* O-vacancy defect near the SiO2–4H-SiC(1-100) interface, distance to interface 2 = 0.3 Å, in a-SiO2, Si coordination number 2: HSE06 hybrid DFT (remark: one site in one model; a metastable level; this method missed its lab check; includes rebonding) vertical charge transition level (charge +2 to +1) above the valence-band maximum of 4H-SiC 1.95 eV, energy gained by relaxing the defect in charge state +1 from the geometry of charge state +2 1.63 eV, configuration-coordinate difference ΔQ between the +2 and +1 charge states 8.4 amu^½ Å